Calculated properties

crystal & symmetry & functional & remark & energy of mixing from In3AlAs4 and Ga3AlAs4 in the I-42m structure [meV/atom] \\
\hline
monoclinic ordered In0.25Ga0.5Al0.25As & C2 & LDA & doubtful: it includes the strain energy of another functional's geometry & 5.794 \\